Simulation summary

formula	space group	functional	elastic tensor component C44 [GPa]	Voigt-Reuss-Hill Poisson ratio ν_VRH	longitudinal wave speed c_L in a polycrystal [km s⁻¹]	polycrystalline transverse sound velocity [km s⁻¹]	θ_D from elastic constants [K]
L12 Pt3Y	-	PW91	87.22	0.317	4.066	2.106	270.2
Bi2Mg4O9	P-3c1	PET-MAD-S 1.6 (machine-learned potential)	74.11	0.267	6.210	3.502	514.2